DFT results

compound	theory	E(BS singlet) − E(triplet) [kJ mol⁻¹]
gaseous Ni(C5Me5)2	PBE0-D3(BJ)	37.1